First-principles data

rhombohedral BaMg2Zn2Sn2 [R-3m] | r²SCAN | quadrupole coupling size (Mg) 0.599 MHz | highest NQR line (Mg) 0.180 MHz | field gradient Vzz (Zn) -1.40 ×10²¹ V/m² | field gradient's asymmetry (Zn) 0.00 | quadrupole coupling size (Zn) 4.13 MHz | highest NQR line (Zn) 1.24 MHz